DFT results

Calculations on Mo(C6H6)2 adsorbed on a full inhibitor layer of acetylacetone (enol) (bound by Hacac → C5H7O2* + ½ H2; 2.7 per nm²), less one molecule per cell, on W (110), bare (lateral cell area: 1.48 nm²) with r2SCAN+rVV10 yield a shortest distance from the molecule's C to the surface's W of 2.22 Å, a height of the precursor's Mo above the undisturbed layer's top heavy atom of 0.8 Å and a net Bader charge of the adsorbed molecule of -1.05 e.